First-principles data

At the r2SCAN meta-GGA level, GaRuNbO$_6$ (P$\bar{1}$, #2) shows a volumetric mass density of 6.24 g/cm³, an E$_{hull}$ (compound itself excluded from the hull) of 43 meV atom⁻¹ and a cohesive energy of the solid of 5.69 eV per atom. According to r2SCAN meta-GGA, ZrFeCo$_4$Al$_2$ (P4/mmm, #123) has a volumetric mass density of 7.21 g/cm³, an E$_{hull}$ (compound itself excluded from the hull) of 59 meV atom⁻¹, a cohesive energy of the solid of 4.94 eV per atom and a total DOS at the Fermi energy of 0.23 per eV per atom. In the lab, ZrO2 (phase not stated) shows a density of 5850 kg/m³ and a cohesive energy of 7.7 eV per atom (heat of atomization, solid oxide). At the r2SCAN meta-GGA level, zirconium oxide (Cmcm, #63) shows a volumetric mass density of 4.45 g/cm³, an E$_{hull}$ (compound itself excluded from the hull) of 328 meV atom⁻¹ and a cohesive energy of the solid of 7.21 eV per atom. At the r2SCAN meta-GGA level, SrP$_2$Se$_6$ (I4/mcm, #140) shows a volumetric mass density of 4.22 g/cm³, an E$_{hull}$ (compound itself excluded from the hull) of 38 meV atom⁻¹ and a cohesive energy of the solid of 3.26 eV per atom. According to r2SCAN meta-GGA, Rb2TlGaS4 (I-42m) has a volumetric mass density of 4.41 g/cm³, an E$_{hull}$ (compound itself excluded from the hull) of 47 meV atom⁻¹ and a cohesive energy of the solid of 3.26 eV per atom. According to r2SCAN+rVV10, BaGe$_2$NbN$_5$ (P2$_1$2$_1$2$_1$, #19) has a volumetric mass density of 5.35 g/cm³, an E$_{hull}$ (compound itself excluded from the hull) of 18 meV atom⁻¹ and a cohesive energy of the solid of 5.32 eV per atom. According to r2SCAN+rVV10, CoHf$_2$Se$_6$ (P$\bar{3}$m1, #164) has a volumetric mass density of 7.15 g/cm³, an E$_{hull}$ (compound itself excluded from the hull) of 43 meV atom⁻¹, a cohesive energy of the solid of 4.95 eV per atom and a total DOS at the Fermi energy of 0.08 per eV per atom. At the r2SCAN+rVV10 level, Mg$_2$WSe$_5$ (P2, #3) shows a volumetric mass density of 4.97 g/cm³, an E$_{hull}$ (compound itself excluded from the hull) of 92 meV atom⁻¹ and a cohesive energy of the solid of 4.08 eV per atom. At the r2SCAN+U level, FeZrO$_4$ (C2/c, #15) shows a volumetric mass density of 5.60 g/cm³. At the r2SCAN+rVV10 level, LaLuTe3 (P4/mmm) shows a volumetric mass density of 7.05 g/cm³, an E$_{hull}$ (compound itself excluded from the hull) of 136 meV atom⁻¹, a cohesive energy of the solid of 4.85 eV per atom and a total DOS at the Fermi energy of 0.08 per eV per atom. According to r2SCAN+rVV10, ZnSnSe$_2$ (Pnma, #62) has a volumetric mass density of 5.64 g/cm³, an E$_{hull}$ (compound itself excluded from the hull) of 49 meV atom⁻¹ and a cohesive energy of the solid of 3.24 eV per atom. Experiment gives CaCO3 (R-3c) a density of 2.7 g/cm³ (298 K). According to GGA-PBEsol, calcium carbonate (P2$_1$/c, #14) has a volumetric mass density of 3.44 g/cm³ and an E$_{hull}$ (compound itself excluded from the hull) of 240 meV atom⁻¹. At the r2SCAN+rVV10 level, Ag2Nb2S5 (P21/m) shows a volumetric mass density of 5.59 g/cm³, an E$_{hull}$ (compound itself excluded from the hull) of 17 meV atom⁻¹, a cohesive energy of the solid of 4.77 eV per atom and a total DOS at the Fermi energy of 0.05 per eV per atom. In the lab, LiMnO2 (orthorhombic, Pmmn) shows a density of 4.2 g/cm³. According to r2SCAN+U, tetragonal lithium manganese(III) oxide has a volumetric mass density of 4.22 g/cm³. At the r2SCAN meta-GGA level, Ba3Rh2Bi4 (I212121) (no spin) shows a volumetric mass density of 8.13 g/cm³, a cohesive energy of the solid of 3.49 eV per atom and a total DOS at the Fermi energy of 0.703 per eV per atom. At the r2SCAN meta-GGA level, AgBI$_4$ (P$\bar{4}$2c, #112) shows a volumetric mass density of 4.52 g/cm³ and a cohesive energy of the solid of 2.51 eV per atom. At the r2SCAN+rVV10 level, K$_2$AuBi (Cmcm, #63) shows a volumetric mass density of 5.87 g/cm³, an E$_{hull}$ (compound itself excluded from the hull) of -23 meV atom⁻¹ and a cohesive energy of the solid of 2.54 eV per atom. In the lab, FeSe2 (ferroselite, Pnnm) shows a density of 7.134 g/cm³ (298 K, X-ray cell volume). At the r2SCAN meta-GGA level, iron diselenide (I$\bar{4}$2d, #122) shows a volumetric mass density of 4.78 g/cm³, an E$_{hull}$ (compound itself excluded from the hull) of 231 meV atom⁻¹, a cohesive energy of the solid of 3.33 eV per atom and a total DOS at the Fermi energy of 0.71 per eV per atom. At the r2SCAN meta-GGA level, LaTa$_5$N$_4$ (P6$_3$/mmc, #194) shows a volumetric mass density of 13.72 g/cm³, an E$_{hull}$ (compound itself excluded from the hull) of 169 meV atom⁻¹, a cohesive energy of the solid of 7.34 eV per atom and a total DOS at the Fermi energy of 0.32 per eV per atom. Experimentally, LaTe3 (Cmcm) has a density of 6.88 g/cm³ (orthorhombic (pseudotetragonal)). According to r2SCAN+rVV10, LaTe3 (Cmcm) has a volumetric mass density of 6.70 g/cm³, a cohesive energy of the solid of 4.19 eV per atom and a total DOS at the Fermi energy of 0.196 per eV per atom. According to r2SCAN+rVV10, BiNiO$_2$F (Cm, #8) has a volumetric mass density of 8.33 g/cm³, an E$_{hull}$ (compound itself excluded from the hull) of 87 meV atom⁻¹ and a cohesive energy of the solid of 4.41 eV per atom. According to r2SCAN+U, TiTaO3 (C2) has a volumetric mass density of 8.18 g/cm³ and an E$_{hull}$ (compound itself excluded from the hull) of 199 meV atom⁻¹. At the HSE06 hybrid DFT level, Cs4BiCu6SbF22 (Cm) shows a volumetric mass density of 4.59 g/cm³ and an E$_{hull}$ (compound itself excluded from the hull) of 17 meV atom⁻¹. At the r2SCAN meta-GGA level, BaLaO2 (Pm) shows a volumetric mass density of 5.66 g/cm³, an E$_{hull}$ (compound itself excluded from the hull) of 46 meV atom⁻¹, a cohesive energy of the solid of 5.87 eV per atom and a total DOS at the Fermi energy of 0.08 per eV per atom. According to r2SCAN meta-GGA, K$_2$Zn$_2$O$_3$ (P4$_2$/mbc, #135) (ISPIN = 1) has a volumetric mass density of 2.47 g/cm³ and a cohesive energy of the solid of 3.22 eV per atom. At the r2SCAN meta-GGA level, Rb$_4$Ti$_2$NH$_2$OF$_{15}$ (P1, #1) shows a volumetric mass density of 3.32 g/cm³ and a cohesive energy of the solid of 4.37 eV per atom. According to r2SCAN meta-GGA, Ca$_7$B$_2$ (Fmm2, #42) has a volumetric mass density of 1.63 g/cm³, an E$_{hull}$ (compound itself excluded from the hull) of 35 meV atom⁻¹, a cohesive energy of the solid of 3.09 eV per atom and a total DOS at the Fermi energy of 0.57 per eV per atom. According to r2SCAN+rVV10, AgGa$_2$As (P4/mmm, #123) has a volumetric mass density of 7.36 g/cm³, an E$_{hull}$ (compound itself excluded from the hull) of 321 meV atom⁻¹, a cohesive energy of the solid of 2.98 eV per atom and a total DOS at the Fermi energy of 0.37 per eV per atom. According to r2SCAN+rVV10, Mn$_3$RuGaSb$_5$ (C2/m, #12) has a volumetric mass density of 7.56 g/cm³, an E$_{hull}$ (compound itself excluded from the hull) of 111 meV atom⁻¹, a cohesive energy of the solid of 3.56 eV per atom and a total DOS at the Fermi energy of 0.39 per eV per atom. At the GGA-PBEsol level, Sc$_2$Fe$_3$Ru (P6$_3$/mmc, #194) shows a volumetric mass density of 7.15 g/cm³, an E$_{hull}$ (compound itself excluded from the hull) of -10 meV atom⁻¹ and a total DOS at the Fermi energy of 0.86 per eV per atom. According to r2SCAN+U, Ni$_2$HfO$_4$ (Pnma, #62) has a volumetric mass density of 8.51 g/cm³ and an E$_{hull}$ (compound itself excluded from the hull) of 156 meV atom⁻¹. At the r2SCAN meta-GGA level, CaMgCoSnS4 (Pm, No. 6) shows a volumetric mass density of 3.42 g/cm³, an E$_{hull}$ (compound itself excluded from the hull) of 56 meV atom⁻¹ and a cohesive energy of the solid of 4.18 eV per atom.